DFT results

crystal	symmetry	functional	result
Pd₅SiSb	P4/mmm	r2SCAN	electrons per atom (filled shells, Pd 4d) 9.3; band centre from the Fermi level (filled shells, Pd 4d) -3.40 eV; electrons per atom (filled shells, Si 3p) 2.7; band centre from the Fermi level (filled shells, Si 3p) -4.44 eV; electrons per atom (filled shells, Sb 5s) 1.6; band centre from the Fermi level (filled shells, Sb 5s) -10.08 eV
Y₄Rh₉Si₅	R3̄m	r2SCAN	volume 16.3 Å³/atom
barium ditelluride (BaTe₂)	Pnma	r2SCAN+rVV10	hole mass (along b) 0.21 m_e; hole mass (along c) 0.88 m_e; hole mass (along a) 1.1 m_e
RbRuBrCl₆	P1	HSE06	calculated least direct gap 1.72 eV